compound & symmetry & system & functional & minimum optical phonon frequency ω_min at the Γ point (imaginary modes negative) [cm^-1] \\
\hline
WMoS2Se2 & P-6m2 & at 2 GPa & SevenNet-l3i5+D3(BJ) (machine-learned potential) & 23.98 \\
LiAlPBr & P63mc & - & PET-MAD-S 1.6 (machine-learned potential) & -63.84 \\